We ran MACE-MPA-0 (machine-learned potential) on YNiAs in #194 and found that its formation energy from the elements is -1.07 eV/atom.
When Zr₂MoPd in #225 is calculated with DFT (LDA), the formation energy from the elements is -0.39 eV/atom.